r²SCAN gives AlGaMgSe3Te (P1) (remark: doubtful) a directionally averaged hole effective mass (harmonic mean) of 1.009 m_0.
GGA-PBEsol predicts that cesium dichlorobromide (CsBrCl2) (P63/mmc) (remark: doubtful) has a directionally averaged hole effective mass (harmonic mean) of 2.119 m_0.